DFT results

With MACE-MPA-0 (machine-learned potential), we obtain for PbMgS2 in No. 166 a lowest zone-center optical phonon frequency (negative if imaginary) of 62.04 1/cm.
Calculations on wurtzite indium mononitride (-1.5% uniaxial strain along [0001]) with AM05 yield a lowest zone-center optical phonon frequency (negative if imaginary) of 85.88 1/cm.
With GGA-PBEsol, we obtain for ZrSi4C5 in No. 82 a lowest zone-center optical phonon frequency (negative if imaginary) of 226.4 1/cm, an orientationally averaged electronic relative permittivity εr,∞ of 10.38 and a directionally averaged long-wavelength refractive index of 3.222.
As measured, TiO2 (phase not stated) has a refractive index of 2.72 (powder, at 589 nm, pigment). As measured, TiO2 (rutile, P42/mnm) has an electronic permittivity of 7.37 (weighted mean over directions) and a size of the birefringence of 0.287 (visible). Calculations on cubic titanium(IV) oxide in No. 225 with GGA-PBE yield a lowest zone-center optical phonon frequency (negative if imaginary) of -84.79 1/cm, an orientationally averaged electronic relative permittivity εr,∞ of 10.11, a directionally averaged long-wavelength refractive index of 3.180 and an optical birefringence (extraordinary minus ordinary) of 0.000.